First-principles data

Q: What does rev-vdW-DF2 give for the P penetration TS at PtSi(011) (Si-terminated) (b<a<c, 1.3 P/nm², between the preferred site no deeper than 2.37 Å and the preferred site at 2.37–4.73 Å depth) (remark: the saddle leads to a state with a displaced host atom)?
A: The height of P above the clean surface's top atoms is -3.97 Å, the distance from P to the nearest Si is 2.12 Å, the distance from P to the nearest Pt is 2.21 Å and the Bader charge of P is -0.28 e.